Task: estimate the r²SCAN result for SrWN₃ (C2/m) (600 K).
Answer: a-axis lattice thermal conductivity 2.7 W m⁻¹ K⁻¹, lattice thermal conductivity κ_l in the b direction 5.3 W m⁻¹ K⁻¹ and κ_lat (c axis) 3.8 W m⁻¹ K⁻¹

Task: estimate the r²SCAN+U result for AgCr₃O₈ (C2/m).
Answer: rms atomic displacement of silver per Cartesian direction at 298 K 0.117 Å, rms atomic displacement of chromium per Cartesian direction at 298 K 0.080 Å and rms atomic displacement of oxygen per Cartesian direction at 298 K 0.110 Å

Task: estimate the r²SCAN result for PbZr₃O₈ (I4̄2m).
Answer: hull distance 45 meV atom⁻¹, crystal binding energy relative to isolated atoms 6.55 eV per atom, mass density 7.18 g/cm³ and E_form (SOC) -2.983 eV per atom

Task: estimate the HSE06 + SOC result for electrons as charge carriers in antimony pentafluoride (C2/c).
Answer: peak relaxation-time-normalized power factor at room temperature 3.8 ×10¹⁰ W/(m K² s), peak relaxation-time-normalized power factor at 600 K 10 ×10¹⁰ W/(m K² s) and peak relaxation-time-normalized power factor at 900 K 18 ×10¹⁰ W/(m K² s)